Computed values

ordered Ga0.8Al0.2P (space group I-4m2) by TASK → direction-averaged hole mass mh (harmonic mean) 0.272 m_0